Computed values

When the (1 0 0) surface of orthorhombic Ga5Y3 in Pnma (terminated by Ga over Y) is calculated with DFT-r2SCAN, the surface energy γ is 1.23 J/m².

We ran r²SCAN+rVV10 on the (1 1 0) surface of cubic ordered Mg0.25Hg0.75S in P-43m (terminated by a half layer of Hg2S2 over MgHgS2) and found that its surface energy γ is 0.54 J/m².

When the (1 -1 0) surface of triclinic Te2O3F2 in P-1 (terminated by O over O and TeF) is calculated with r²SCAN+rVV10, the surface energy γ is 0.34 J/m².

We ran DFT-r2SCAN on the (1 0 1) surface of tetragonal Al2Y5Sb in I4/mcm (terminated by a half layer of Y over Y and Al) and found that its surface energy γ is 1.18 J/m².

When the (111) surface of ScNi2 in Fd-3m (ending in half a plane of Ni over Sc) is calculated with DFT-r2SCAN, the surface energy γ is 2.16 J/m².

We ran DFT-r2SCAN on the (10-14) surface of YScN2 in R-3m (ending in YScN2 over YScN2) and found that its surface energy γ is 1.16 J/m².

When the (1 0 0) surface of tetragonal Sn2NiMgLa in P4/nmm (terminated by Sn2NiMgLa over Sn2NiMgLa) is calculated with DFT-r2SCAN, the surface energy γ is 1.05 J/m².

When the (0 0 1) surface of monoclinic Bi2Mn2Ca in P2_1/m (terminated by Bi over Mn) is calculated with DFT-r2SCAN, the surface energy γ is 0.48 J/m².

When the (1 0 0) surface of orthorhombic AlGaZnO4 in Imma (terminated by a half layer of O over a half layer of Al, a half layer of O and ZnGaO2) is calculated with DFT-r2SCAN, the surface energy γ is 1.94 J/m².

When the (0 1 0) surface of pucherite (bismuth vanadate) (terminated by 2 O over Bi) is calculated with DFT-r2SCAN, the surface energy γ is 0.34 J/m².

We ran DFT-r2SCAN on the (1 1 0) surface of tetragonal Ru2MgO6 in P4_2/mnm (terminated by 2 O over O) and found that its surface energy γ is 1.15 J/m².

We ran DFT-r2SCAN on the (1 0 1) surface of tetragonal ZnRhV in P4/nmm (terminated by VZn over 2 Rh) and found that its surface energy γ is 2.29 J/m².

We ran DFT-r2SCAN on the (10-11) surface of rhombohedral Al4C3 in R-3m (ending in Al over C, Al and C) and found that its surface energy γ is 1.64 J/m².

We ran DFT-r2SCAN on the (0 1 0) surface of orthorhombic barium titanate (terminated by a half layer of O over BaTiO) and found that its surface energy γ is 1.14 J/m².

When the (1 1 -1) surface of monoclinic Au2MgF8 in C2/m (terminated by F over F, Au (out of AuF), F (out of AuF), F and Mg) is calculated with r²SCAN+rVV10, the surface energy γ is 0.36 J/m².

We ran DFT-r2SCAN on the (101) surface of LaCo2As2 in I4/mmm (ending in As over Co) and found that its surface energy γ is 1.17 J/m².

We ran DFT-r2SCAN on the (1 3 0) surface of orthorhombic Cr3CAs in Cmcm (terminated by As over 3 Cr) and found that its surface energy γ is 1.13 J/m².

When the (0 0 1) surface of triclinic V2FeAgO7 in P-1 (terminated by O over Ag) is calculated with r²SCAN+U, the surface energy γ is 0.66 J/m².

When the (14-50) surface of rhombohedral In6SbO12 in R-3 (terminated by 2 O over In6SbO8) is calculated with DFT-r2SCAN, the surface energy γ is 1.25 J/m².

We ran DFT-r2SCAN on the (1 1 0) surface of monoclinic Ga2Ca3N4 in C2/c (terminated by Ca over N) and found that its surface energy γ is 1.23 J/m².

We ran DFT-r2SCAN on the (0 1 1) surface of orthorhombic calcium diselenite in Pbca (terminated by a half layer of O over a half layer of O and Se) and found that its surface energy γ is 0.48 J/m².

When the (0001) surface of trigonal RhBiGeO6 in P-31c (terminated by a half layer of Bi over 3 O) is calculated with DFT-r2SCAN, the surface energy γ is 0.64 J/m².

When the (010) surface of Gd2Zn(SO4)2(TeO3)2 in P-1 (ending in O over O and OTe) is calculated with DFT-r2SCAN, the surface energy γ is 0.36 J/m².

When the (1 0 1) surface of orthorhombic ErPS in Pnma (terminated by Er over Er and S) is calculated with DFT-r2SCAN, the surface energy γ is 0.74 J/m².

When the (0 0 1) surface of monoclinic antimony trisulfide in C2/m (terminated by S over Sb) is calculated with r²SCAN+rVV10, the surface energy γ is 0.18 J/m².

When the (001) surface of Cu2GaAlSe4 in I-42m (ending in half a plane of Cu over 2 Se) is calculated with DFT-r2SCAN, the surface energy γ is 0.36 J/m².

When the (1 1 0) surface of tetragonal Co2La3B2N3 in I4/mmm (terminated by a half layer of Co over La3B2N3) is calculated with DFT-r2SCAN, the surface energy γ is 1.15 J/m².

When the (1 1 0) surface of B2 cesium chloride (terminated by CsCl over CsCl) is calculated with r²SCAN+rVV10, the surface energy γ is 0.27 J/m².

We ran DFT-r2SCAN on the (10-10) surface of hexagonal GaCoDy3Se7 in P6_3 (terminated by a half layer of Co over Se, Se, Se, Dy, Dy, Se, GaSe, Dy, Se, Se, Se, Se, Dy, GaSe, Se, Dy, Dy, Se, Se, Se and 2 Co) and found that its surface energy γ is 0.51 J/m².

We ran r²SCAN+U on the (1 0 0) surface of tetragonal NbTiO4 in I4_1md (terminated by O over TiNbO2) and found that its surface energy γ is 0.83 J/m².

We ran r²SCAN+U on the (10-12) surface of trigonal SnMnZnF6 in P-31c (terminated by 2 F over F) and found that its surface energy γ is 0.27 J/m².

We ran r²SCAN+rVV10 on the (1 0 -1) surface of monoclinic hafnium trisulfide in P2_1/m (terminated by S over 2 S) and found that its surface energy γ is 0.41 J/m².